[PET-MAD-S 1.6 (machine-learned potential)] Li3S4Ta (P-43m): K_0 = 12 GPa
[LDA] Hg2SSe2TeZn2 (Pmm2): Debye temperature Θ_D from the average sound velocity = 198.4 K